Simulation summary

| crystal | case | functional | remark | result |
|---|---|---|---|---|
| N on O's site in amorphous In-Zn oxide (In:Zn = 5:1) | at an O site originally bonded to In at 2.04 Å, In at 2.07 Å, In at 2.11 Å | HISS | a learned potential made the glass; not checked against measurements, and a related check on crystals missed; one site in one model; includes a lasting rearrangement of the glass | O-vacancy filling reaction energy vs. ½N2 (q_empty = 0, q_filled = -1, E_F at CBM, favorable below zero) 1.33 eV; O-vacancy filling reaction energy vs. ½N2 (q_empty = +2, q_filled = -1, E_F at CBM, favorable below zero) 0.88 eV |
| F_O in amorphous In-Zn oxide (In:Zn = 1:5) | in place of an O atom that was bonded to four Zn atoms at 1.96, 1.99, 2.01 and 2.09 Å | DD-PBE0 | a learned potential made the glass; not checked against measurements; one site in one model; includes a lasting rearrangement of the glass | O-vacancy filling reaction energy vs. ½F2 (q_empty = 0, q_filled = +1, E_F at CBM, favorable below zero) -4.87 eV; O-vacancy filling reaction energy vs. ½F2 (q_empty = +2, q_filled = +1, E_F at CBM, favorable below zero) -4.90 eV |
| N_O in amorphous Ga-Zn oxide (Ga:Zn = 2:1) | on a threefold-coordinated O site with Ga (1.80, 1.84 Å) and Zn (2.13 Å) neighbors in the pristine host | HISS | a learned potential made the glass; not checked against measurements, and a related check on crystals missed; one site in one model | O-vacancy filling reaction energy vs. ½N2 (q_empty = 0, q_filled = -1, E_F at CBM, favorable below zero) -0.55 eV; O-vacancy filling reaction energy vs. ½N2 (q_empty = +2, q_filled = -1, E_F at CBM, favorable below zero) -2.21 eV |